Computed values

| formula | method | remark | result |
|---|---|---|---|
| a-Fe0.85Co0.05B0.05P0.05 | DFT (r2SCAN) | a learned potential made the glass | density 7.447 g/cm³; mean coordination number (MCN) 12.3; average bond length 2.553 angstrom; energy of formation from the elements 0.0545 eV per atom |
| non-crystalline Hf0.52La0.25Nb0.23O1.99 | r²SCAN+rVV10 | a learned potential made the glass | density 7.324 g/cm³; E-modulus 101 GPa; average coordination number of the cations 6.45; average bond length 2.202 angstrom; energy of formation from the elements -3.54 eV per atom |
| non-crystalline Zn0.54In0.3Si0.1Ga0.06O1.28 | DFT (r2SCAN) | a learned potential made the glass | static relative permittivity 11.7 |
| non-crystalline Hf0.83Lu0.17O1.915 | r²SCAN+rVV10 | a learned potential made the glass | density 9.414 g/cm³; E-modulus 145 GPa; average coordination number of the cations 6.41; average bond length 2.131 angstrom; energy of formation from the elements -3.75 eV per atom |
| non-crystalline N-H-B-Si (30 at.% H, 18 at.% B and 16 at.% Si, balance N, 2.051 g/cm3) | DFT (r2SCAN) | a learned potential made the glass | static relative permittivity 5.60 |
| non-crystalline Si0.95Al0.05O1.975 | DFT (r2SCAN) | a learned potential made the glass | static relative permittivity 3.98 |
| non-crystalline Si0.56B0.27Na0.17O1.61 | r²SCAN with HSE06's shift | a learned potential made the glass | calculated Tauc-plot optical bandgap 6.93 eV; n (λ = 633 nm) 1.462 |
| non-crystalline Nb0.44Te0.56O2.22 | DFT (r2SCAN) | a learned potential made the glass | static relative permittivity 28.4 |
| non-crystalline SiAlCaOxNy (Si:Al:Ca = 69:24:7, O:N = 50:50) | r²SCAN+rVV10 | a learned potential made the glass | density 2.869 g/cm³; E-modulus 155 GPa; average coordination number of the cations 4.17; average bond length 1.803 angstrom; energy of formation from the elements -2.04 eV per atom |
| non-crystalline Ge0.5Sb0.08P0.11S0.31 | r²SCAN with HSE06's shift | a learned potential made the glass; this method failed a lab check: Tauc gap, between like materials | calculated Tauc-plot optical bandgap 0.370 eV |
| non-crystalline Si0.73La0.2Ta0.07O1.935 | a learned potential | - | density 3.409 g/cm³; atom density 65.61 atoms/nm³; average coordination number of the cations 4.625 |
| non-crystalline Ge0.18Si0.1As0.27S0.45 | a learned potential | - | density 3.087 g/cm³; atom density 36.79 atoms/nm³; average CN 2.797 |
| non-crystalline Ti0.69Hf0.15La0.05Te0.11O1.975 | DFT (r2SCAN) | a learned potential made the glass | static relative permittivity 27.5 |
| non-crystalline Ga0.16Ge0.32Se0.52 | DFT (r2SCAN) | a learned potential made the glass | static relative permittivity 17.4 |
| non-crystalline SiYAlBOxNy (Si:Y:Al:B = 43:26:24:7, O:N = 80:20) | r²SCAN+rVV10 | a learned potential made the glass | density 3.436 g/cm³; E-modulus 112 GPa; average coordination number of the cations 4.66; average bond length 1.932 angstrom; energy of formation from the elements -2.83 eV per atom |
| a-Fe0.72Co0.18Hf0.1 | DFT (r2SCAN) | a learned potential made the glass | density 8.962 g/cm³; mean coordination number (MCN) 12.7; average bond length 2.639 angstrom; energy of formation from the elements 0.0266 eV per atom |
| non-crystalline SiAlLaOxNy (Si:Al:La = 54:24:22, O:N = 80:20) | DFT (r2SCAN) | a learned potential made the glass | form. energy -2.742 eV per atom |
| non-crystalline Zr0.5Bi0.3Ti0.2O1.85 | r²SCAN+rVV10 | a learned potential made the glass | density 6.169 g/cm³; E-modulus 92.1 GPa; average coordination number of the cations 5.87; average bond length 2.134 angstrom; energy of formation from the elements -2.96 eV per atom |
| amorphous Sb45As10Se45 | r²SCAN+rVV10 | a learned potential made the glass | density 5.362 g/cm³; E-modulus 21.6 GPa; mean coordination number (MCN) 2.66; average bond length 2.673 angstrom; energy of formation from the elements -0.0954 eV per atom |
| non-crystalline Al0.5Si0.28Y0.12B0.1O1.64 | r²SCAN with HSE06's shift | a learned potential made the glass | calculated Tauc-plot optical bandgap 6.32 eV; n (λ = 633 nm) 1.652 |
| non-crystalline SiAlCaOxNy (Si:Al:Ca = 50:35:15, O:N = 78:22) | r²SCAN with HSE06's shift | a learned potential made the glass | calculated Tauc-plot optical bandgap 5.50 eV; n (λ = 633 nm) 1.690 |
| non-crystalline SiAlCaOxNy (Si:Al:Ca = 60:25:15, O:N = 67:33) | DFT (r2SCAN) | a learned potential made the glass | static relative permittivity 8.02 |
| amorphous B45N45C10 at 1.925 g/cm³ | r²SCAN with HSE06's shift | a learned potential made the glass; this method failed a lab check: refractive index | n (λ = 633 nm) 1.906 |
| non-crystalline Zn0.41Ge0.3W0.18In0.11O1.715 | r²SCAN+rVV10 | a learned potential made the glass | density 5.599 g/cm³; E-modulus 69.6 GPa; average coordination number of the cations 4.69; average bond length 1.925 angstrom; energy of formation from the elements -1.84 eV per atom |